CdSb2PbO6 (R3) | r2SCAN | lattice parameter a 6.056 angstrom | unit cell dimension c 15.69 angstrom | theoretical density 6.590 g/cm3 | avg. NN distance r_NN 2.035 angstrom